Simulation summary

crystal & space group & functional & electronic contribution to the dielectric constant & refractive index & birefringence & normal-incidence reflectivity from ε∞ & electronic polarisability [Å³ per formula unit] \\
\hline
Li16Nb2ON8 & R-3 & HSE06 & 4.34 & 2.08 & 0.016 & 0.123 & 32.4 \\